## NiMn2SnO6 (space group P1)
r²SCAN+U and HSE06 results
max. thickness-shear k²: 2.1 %
highest transverse thin-film piezoelectric coefficient e_31,f: 0.55 C/m2
energy harvesting figure of merit in the optimum orientation: 3.1 GPa

## scandium indium chromium sulfide ScIn2CrS6 (space group R3)
r²SCAN and PBEsol+U results
max. thickness-shear k²: 1.2 %
highest transverse thin-film piezoelectric coefficient e_31,f: 0.46 C/m2
energy harvesting figure of merit in the optimum orientation: 1.2 GPa

## Y3Bi5O12 (space group I-43m)
r2SCAN results
max. thickness-shear k²: 0.9 %
highest transverse thin-film piezoelectric coefficient e_31,f: 0.28 C/m2
energy harvesting figure of merit in the optimum orientation: 0.49 GPa

## Na4MgGe2Se6 (space group C2)
r2SCAN results
max. thickness-shear k²: 0.3 %
highest transverse thin-film piezoelectric coefficient e_31,f: 0.09 C/m2
energy harvesting figure of merit in the optimum orientation: 0.08 GPa

## calcium gallium telluride CaGa2Te4 (space group I422)
r²SCAN+rVV10 and r²SCAN results
max. thickness-shear k²: 0.0 %
highest transverse thin-film piezoelectric coefficient e_31,f: 0.03 C/m2
energy harvesting figure of merit in the optimum orientation: 0.01 GPa

## defect chalcopyrite mercury gallium telluride (space group I-4)
r²SCAN+rVV10 and r²SCAN results
max. thickness-shear k²: 0.8 %
highest transverse thin-film piezoelectric coefficient e_31,f: 0.17 C/m2
energy harvesting figure of merit in the optimum orientation: 0.22 GPa

## hexagonal potassium fluorosilicate
r2SCAN results
max. thickness-shear k²: 0.1 %
highest transverse thin-film piezoelectric coefficient e_31,f: 0.08 C/m2
energy harvesting figure of merit in the optimum orientation: 0.11 GPa

## ZnIn2Se2S2 (space group P1)
r²SCAN+rVV10 and r²SCAN results
max. thickness-shear k²: 2.9 %
highest transverse thin-film piezoelectric coefficient e_31,f: 0.29 C/m2
energy harvesting figure of merit in the optimum orientation: 0.97 GPa

## BiMoO4 (space group Pnc2)
r²SCAN+U and HSE06 results
max. thickness-shear k²: 35.1 %
highest transverse thin-film piezoelectric coefficient e_31,f: 2.54 C/m2
energy harvesting figure of merit in the optimum orientation: 11.5 GPa

## barium zinc titanium oxide BaZn2Ti2O7 (space group Imm2)
r2SCAN results
max. thickness-shear k²: 16.8 %
highest transverse thin-film piezoelectric coefficient e_31,f: 1.61 C/m2
energy harvesting figure of merit in the optimum orientation: 19.0 GPa

## nickel cobalt vanadium sulfide NiCo4VS8 (space group R3m)
r²SCAN+U and HSE06 results
max. thickness-shear k²: 2.7 %
highest transverse thin-film piezoelectric coefficient e_31,f: 0.49 C/m2
energy harvesting figure of merit in the optimum orientation: 1.8 GPa

## BaZn(BO3)F (space group P-6)
r2SCAN results
max. thickness-shear k²: 2.0 %
highest transverse thin-film piezoelectric coefficient e_31,f: 0.37 C/m2
energy harvesting figure of merit in the optimum orientation: 1.8 GPa

## AgSiBO4 (space group I-4)
r2SCAN results
max. thickness-shear k²: 0.7 %
highest transverse thin-film piezoelectric coefficient e_31,f: 0.31 C/m2
energy harvesting figure of merit in the optimum orientation: 1.6 GPa

## InS (space group R3m)
r2SCAN results
max. thickness-shear k²: 36.2 %
highest transverse thin-film piezoelectric coefficient e_31,f: 1.29 C/m2
energy harvesting figure of merit in the optimum orientation: 2.6 GPa

## NaAlO2 (space group Pna21)
r2SCAN results
max. thickness-shear k²: 14.5 %
highest transverse thin-film piezoelectric coefficient e_31,f: 0.92 C/m2
energy harvesting figure of merit in the optimum orientation: 14.1 GPa

## strontium zirconium oxide Sr4Zr4O11 (space group P1)
r2SCAN results
max. thickness-shear k²: 1.4 %
highest transverse thin-film piezoelectric coefficient e_31,f: 0.73 C/m2
energy harvesting figure of merit in the optimum orientation: 1.1 GPa